Calculated properties

Q: What does LDA give for ordered BiSbSe0.5Te2.5 (space group #8)?
A: The calculated E_LUMO − E_HOMO is 0.185 eV.

Q: What does AM05 give for diamond-cubic germanium?
A: The calculated E_LUMO − E_HOMO is 0.000 eV.

Q: What does PBE give for Mg substituting for Ga (site 2 of 2) in InGa2Al3Sb6 (space group P3m1) (1 in 6)?
A: The calculated E_LUMO − E_HOMO is 0.000 eV.

Q: What does PBEsol+D3(BJ) give for Si_{As} (site 1 of 4) in ordered InP0.2As0.8 (space group #8) (1-in-12 replacement)?
A: The calculated E_LUMO − E_HOMO is 0.000 eV.

Task: estimate the PBE result for a neutral P vacancy (site 2 of 3) in In2PAs (space group Cm) (24-atom cell).
Answer: calculated E_LUMO − E_HOMO 0.000 eV

Q: What does PBE give for WMo3Se4Te4 (space group P-6m2)?
A: The calculated E_LUMO − E_HOMO is 0.024 eV.

Task: estimate the PBEsol result for a neutral K vacancy in KMo3Se3 (space group P63/m) (28-atom cell).
Answer: calculated E_LUMO − E_HOMO 0.000 eV

Task: estimate the HSE06 result for P_{S} (site 2 of 2) in ordered LiInSe0.5S1.5 (space group #5) (16.7% P doping).
Answer: calculated E_LUMO − E_HOMO 1.145 eV, net magnetic moment of the simulation cell (spin only) 1 μB and highest spin moment of any atom 0.362 μB